Simulation summary

- Cd4TeSe2S (space group I-42m), Cr on Cd's site: the study of a defect in HSE06 (with r²SCAN+rVV10's lattice and size correction) defect's donor level by HSE06, below the conduction-band bottom 1.23 eV, defect's deepest level by HSE06, from the nearer band edge 0.34 eV
- HgCdTeSe (space group No. 160), point defect Hgᵢ: a hydrogen-like model (on r²SCAN+rVV10's band mass) (remark: a hydrogen-like estimate) defect's donor level by HSE06, below the conduction-band bottom 0.00 eV, defect's deepest level by HSE06, from the nearer band edge 0.02 eV
- InAlN2 (space group Pmc21), Cd on Al's site: the study of a defect in HSE06 (with r²SCAN's lattice and size correction) defect's donor level by HSE06, below the conduction-band bottom 2.47 eV, defect's acceptor level by HSE06, above the valence-band top 0.61 eV, defect's deepest level by HSE06, from the nearer band edge 0.61 eV
- Tl₂HfO₃ (space group No. 11), point defect Oᵢ: the study of a defect in HSE06 (with r²SCAN+rVV10's lattice and size correction) defect's donor level by HSE06, below the conduction-band bottom 1.50 eV, defect's acceptor level by HSE06, above the valence-band top 1.34 eV, defect's deepest level by HSE06, from the nearer band edge 0.69 eV
- zinc blende mercuric sulfide, point defect Cd_S: a hydrogen-like model (on r²SCAN+rVV10's band mass) (remark: a hydrogen-like estimate) defect's donor level by HSE06, below the conduction-band bottom 0.00 eV, defect's deepest level by HSE06, from the nearer band edge 0.01 eV
- Cd₂Ge₂As₃P (space group No. 5), point defect S_P: a hydrogen-like model (on r²SCAN+rVV10's band mass) (remark: a hydrogen-like estimate) defect's donor level by HSE06, below the conduction-band bottom 0.00 eV, defect's deepest level by HSE06, from the nearer band edge 0.00 eV
- Zn2SnGeN4 (space group Pmn21), Sb on Sn's site: a hydrogen-like model (on r²SCAN's band mass) (remark: a hydrogen-like estimate) defect's donor level by HSE06, below the conduction-band bottom 0.02 eV, defect's deepest level by HSE06, from the nearer band edge 0.02 eV
- cubic arsenic(III) oxide, point defect Os_As: the study of a defect in HSE06 (with r²SCAN+rVV10's lattice and size correction) defect's donor level by HSE06, below the conduction-band bottom 3.93 eV, defect's acceptor level by HSE06, above the valence-band top 3.83 eV, defect's deepest level by HSE06, from the nearer band edge 1.60 eV
- molybdenum(IV) sulfide (space group No. 194), point defect F_S: the study of a defect in HSE06 (with r²SCAN+rVV10's lattice and size correction) defect's donor level by HSE06, below the conduction-band bottom 0.89 eV, defect's acceptor level by HSE06, above the valence-band top 1.41 eV, defect's deepest level by HSE06, from the nearer band edge 0.55 eV
- CaMo₂O₇ (space group No. 4), point defect Ag_Ca: the study of a defect in HSE06 (with r²SCAN's lattice and size correction) defect's donor level by HSE06, below the conduction-band bottom 4.43 eV, defect's acceptor level by HSE06, above the valence-band top 2.31 eV, defect's deepest level by HSE06, from the nearer band edge 2.31 eV
- HoTa3O9 (space group P21/m), interstitial Cu: the study of a defect in HSE06 (with r²SCAN's lattice and size correction) (remark: 4f levels left out) defect's donor level by HSE06, below the conduction-band bottom 0.02 eV, defect's deepest level by HSE06, from the nearer band edge 2.18 eV
- Bi₄Sb₂S₉ (space group No. 15), point defect Si_Sb: the study of a defect in HSE06 (with r²SCAN+rVV10's lattice and size correction) defect's donor level by HSE06, below the conduction-band bottom 0.54 eV, defect's acceptor level by HSE06, above the valence-band top 1.46 eV, defect's deepest level by HSE06, from the nearer band edge 0.54 eV
- InSiTe3 (space group P-31m), In on Te's site: the study of a defect in HSE06 (in r²SCAN+rVV10's lattice) defect's donor level by HSE06, below the conduction-band bottom 0.05 eV, defect's acceptor level by HSE06, above the valence-band top 0.97 eV, defect's deepest level by HSE06, from the nearer band edge 0.34 eV
- Sn3GeO8 (space group Immm), Se on Sn's site: the study of a defect in HSE06 (with r²SCAN's lattice and size correction) defect's donor level by HSE06, below the conduction-band bottom 1.21 eV, defect's deepest level by HSE06, from the nearer band edge 1.21 eV
- calcium magnesium orthosilicate olivine, point defect As_Si: the study of a defect in HSE06 (with r²SCAN's lattice and size correction) defect's donor level by HSE06, below the conduction-band bottom 2.17 eV, defect's acceptor level by HSE06, above the valence-band top 4.37 eV, defect's deepest level by HSE06, from the nearer band edge 2.17 eV
- Y₅ScN₆ (space group No. 12), point defect W_Y: a hydrogen-like model (on r²SCAN's band mass) (remark: a hydrogen-like estimate) defect's donor level by HSE06, below the conduction-band bottom 0.00 eV, defect's deepest level by HSE06, from the nearer band edge 0.01 eV